First-principles data

(001) face of silicon (2×1 structure, rest of the surface covered with H), band of the Si-Cl stretch of Cl bonded to Si (the lower in wavenumber of 2 such; 2 modes per cell) at the reacting site after the step SiH2Cl2(g) → SiH2Cl* + Cl* (at the two atoms of one dimer (bare Si and bare C)), computational cell 2.4 nm² in area
functional: r2SCAN+rVV10
remark: the product may have lower forms; less sure, as it couples to atoms that were held
harmonic wavenumber (intensity-weighted mean): 518 cm-1
harmonic wavenumber with D in place of H: 516 cm-1

(101) surface of α-cristobalite SiO2 with 4.9 Q³ silanols/nm², band of the O-H stretch of weakly hydrogen-bonded OH bonded to Si (2 modes per cell) at the reacting site before the step O-H* + HfBr4 → O-HfBr3* + HBr, computational cell 1.6 nm² in area
functional: DFT-PBEsol
remark: such values missed their lab check in r2SCAN+rVV10
harmonic wavenumber (intensity-weighted mean): 3491 cm-1

α-aluminum(III) oxide, Hf_Al-O_i, charge +1, C1 symmetry, local vibrational mode: the 2nd highest of 2, mainly a stretch of Al-O
functional: RPBE at r2SCAN's lattice
remark: its lab check passed, but had no case like this; may lie within the host's longitudinal optical band
harmonic wavenumber: 903 cm-1

β-trisilicon tetranitride (P63/m), Ge_Si-H_i, charge +1, C1 symmetry, local vibrational mode: the 3rd highest of 4, a bend or wag of H across its bond to N
functional: PBEsol at r2SCAN's lattice
harmonic wavenumber: 1327 cm-1

monoclinic HfO2 (P21/c), P on Hf's site, charge +1, C1 symmetry, local vibrational mode: the 2nd highest of 4
functional: PBEsol at r2SCAN's lattice
remark: its lab check passed, but had no case like this
harmonic wavenumber: 981 cm-1

wurtzite gallium mononitride, B_Ga-F_N, charge +2, Cs symmetry, local vibrational mode: the 2nd highest of 9
functional: PBEsol at r2SCAN's lattice
harmonic wavenumber: 926 cm-1